{"compound": "Rb6GaAlO6", "space_group": "Cm", "method": "PBE", "shortest distance from O to its first shell of neighbours [Å]": 1.783, "longest distance from O to its first shell of neighbours [Å]": 1.970}